Calculated properties

Formula; Method; Remark; Shortest distance to an Cu atom at the transition state of the lowest-barrier hop [angstrom]; Δz from the clean surface's topmost atom, at the saddle point of the hop with the lowest activation energy [angstrom]; net Bader charge at the saddle point of the lowest-energy hopping path [e]; Unsigned Hirshfeld spin moment of the adatom in the transition state for the easiest hop [μ_B]
single Re atom adsorbed on Cu(100); r2SCAN+rVV10; functionals disagree on its spin; 2.40; 1.91; 0.13; 4.18